Calculated properties

When an In atom (bonded to 5 O; 3.50 Å from the defect) at an O vacancy holding one H (charge +1; as H on metal; the missing O was bonded to 1 In and 3 Ga; nearest metals Ga at 1.8 Å, In at 2.0 Å, Ga at 2.5 Å, Ga at 2.7 Å and Ga at 3.0 Å) in amorphous indium-gallium oxide (1:1 In:Ga) is calculated with DFT-r2SCAN (remark: such values missed their lab check, which had only other elements; a learned potential made the glass), the ¹¹⁵In quadrupolar coupling constant C_Q is -330 MHz and the electric field gradient asymmetry parameter is 0.41.